DFT results

[r2SCAN + spin-orbit coupling] C14H18N2O3S (P-1): E_g (r2SCAN+SOC) = 2.75 eV
[r2SCAN meta-GGA] Pt-Ga compound Pt2Ga (P63/mmc): plasma frequency ω_p = 5.50 eV, Fermi velocity v_F (rms) = 8.91 ×10⁵ m/s, ρ·λ = 14.7 ×10⁻¹⁶ Ω m², minimum plasma frequency = 3.70 eV, highest plasma frequency ω_p in any direction = 6.20 eV, ρλ product along the best axis = 11.7 ×10⁻¹⁶ Ω m²
[r2SCAN+rVV10] Ag3NbCl8 (silver niobium chloride) (C222): average QTAIM charge of Ag = 0.60 e, average QTAIM charge of Nb = 2.42 e, average QTAIM charge of Cl = -0.53 e
[r2SCAN meta-GGA] TaRuP (Pnma): magnitude of C_Q(Ru) = 16.7 MHz, highest NQR transition frequency for Ru = 4.67 MHz, main component V_zz of the EFG tensor at P = 1.03 ×10²¹ V/m², EFG asymmetry (P) = 0.37
[r2SCAN + spin-orbit coupling] NH4SbCl6 (C2/c): VB spin splitting = 0.00 meV, valence-band linear Rashba/Dresselhaus spin-splitting coefficient = 0.00 eV Å, spin splitting of the conduction band = 0.00 meV, conduction band spin splitting parameter α_c = 0.00 eV Å
[r2SCAN meta-GGA] CaAlAs (Pnma): L* (CIELAB colour) = 69, a* = 0.00, CIE b* = -4, chroma C* = 4
[r2SCAN meta-GGA] Ti-Nb-Pt compound TiNb2Pt (P42/mmc): ΔH_f = -0.57 eV atom⁻¹
[r2SCAN meta-GGA] La-Co-Al compound La3Co7Al2 (R-3m): Fermi-level density of states = 0.54 per eV per atom
[r2SCAN+rVV10 shifted to the HSE06 gap] C12H7CuN6O2 (P21): n (λ = 589 nm, E at 50° to a) = 2.00, index of refraction for b-polarized light (589 nm) = 2.28, n at 589 nm along the indicatrix axis 36° from the crystallographic c axis = 2.37
[r2SCAN meta-GGA] AuTi2S4 (gold titanium sulfide) (Fd-3m): total magnetic moment per atom = 0.13 μB/atom
[r2SCAN meta-GGA] Ge12Si17P3 (P1): ΔH_f = 0.05 eV atom⁻¹
[r2SCAN meta-GGA] Ca4Cu3Zn2P5 (P63/mmc): conduction-band effective mass = 0.87 m_e
[r2SCAN meta-GGA] SmRh2B2C (I4/mmm): ρλ along the worst axis = 15.7 ×10⁻¹⁶ Ω m²
[r2SCAN meta-GGA] Sc6PdP2S3 (C2/m): volume = 18.5 Å^3/atom
[r2SCAN meta-GGA] MgPt7Sb2 (magnesium platinum antimonide) (I4/mmm): volume = 17.7 Å^3/atom
[r2SCAN meta-GGA] Hf-Mn-Zn compound Hf3Mn2Zn (P4/mmm): Mn-site μ_spin magnitude (incl. SOC) = 3.01 μB, total spin magnetic moment with spin-orbit coupling = 3.65 μB per formula unit
[r2SCAN+rVV10] TlPb2BrCl4 (C2/m): splitting of the top two valence bands = 0.37 eV
[r2SCAN meta-GGA] YWN3 (yttrium tungsten nitride) (C2/c): effective electron mass at 22° to the c direction = 1.2 m_e, effective electron mass in the b direction = 1.7 m_e, m_e* at 22° from the (100) plane normal = 4.0 m_e
[r2SCAN meta-GGA] CaBiGa2O6 (calcium bismuth gallium oxide) (R3): C11 = 288 GPa, C12 = 143 GPa, C13 = 77.6 GPa, C33 = 198 GPa, C44 = 62.3 GPa, C14 = 14.2 GPa
[r2SCAN meta-GGA] KAsIF3 (P-1): electron effective mass m_n* (density of states) = 7.5 m_e, 300 K effective density of conduction-band states N_C = 5.1e+20 cm^-3, energy offset of the second conduction band from the first = 0.07 eV, m_h* = 4.6 m_e, m*_DOS,h = 7.9 m_e, effective density of states for holes at T = 300 K = 5.5e+20 cm^-3
[HSE06 hybrid DFT] ordered Hf0.5Zr0.5S2 (C2/m): calculated energy gap = 1.65 eV
[r2SCAN+rVV10] InTaI6 (C2/m): average Bader volume of In = 26.0 Å3, average Bader volume of Ta = 14.7 Å3, average Bader volume of I = 46.1 Å3
[r2SCAN+U] Rb2Pu3TiO12 (rubidium plutonium titanium oxide) (R-3): saturation magnetization = 0.23 T
[HSE06 hybrid DFT] ScInMo2O8 (scandium indium molybdenum oxide) (P-3m1): calculated E_g^dir = 3.75 eV, calculated E_g (with SOC) = 3.71 eV
[r2SCAN+rVV10] BaGa2I8 (barium gallium iodide) (C2/m): splitting of the top two valence bands = 0.00 eV
[r2SCAN meta-GGA] CaPd3As2 (calcium palladium arsenide) (C2/m): plasma frequency ω_p = 2.66 eV, Fermi velocity v_F (rms) = 3.50 ×10⁵ m/s, ρ·λ = 26.1 ×10⁻¹⁶ Ω m², minimum plasma frequency = 2.09 eV, highest plasma frequency ω_p in any direction = 3.25 eV, ρλ product along the best axis = 18.9 ×10⁻¹⁶ Ω m²
[r2SCAN+rVV10] K2HfTeSe2 (Cmcm): minimum Hf–Se interatomic distance = 2.62 Å, minimum Hf–Te interatomic distance = 2.67 Å, minimum K–Se interatomic distance = 3.31 Å
[r2SCAN meta-GGA] Pd-Pt-Au compound PdPt3Au (C2/m): density of states at the Fermi level with spin-orbit coupling = 1.04 per eV per atom
[r2SCAN meta-GGA] Er2Ru2O7 (Fd-3m) (remark: 4f levels left out; 4f moments left out): rate of change of the band gap with pressure = -3.9 meV/GPa, calculated ∂E_g/∂(ln V) = 0.83 eV, calculated logarithmic volume derivative of the minimum direct bandgap = 0.84 eV, logarithmic volume derivative of the magnetic moment = 0.37, incompressibility K = 216 GPa
[r2SCAN+U+rVV10] Ni(OH)F (R3m): m_e* (∥ ab) = 1.6 m_e, electron effective mass along c = 2.1 m_e
[r2SCAN meta-GGA] Sc-Fe-Rh compound Sc2FeRh5 (Pbam): highest spin moment in any atom-centred sphere = 3.32 μB, ΔE (lowest non-altermagnetic order minus lowest altermagnetic order) = -11 meV per magnetic atom
[r2SCAN meta-GGA] Ta-V-Co-Pt compound TaVCoPt (Pmmm): Ta 5d projected DOS at the Fermi level (states/eV per Ta atom) = 0.52, V 3d projected DOS at the Fermi level (states/eV per V atom) = 0.88, Co 3d projected DOS at the Fermi level (states/eV per Co atom) = 0.37, Pt 5d projected DOS at the Fermi level (states/eV per Pt atom) = 0.19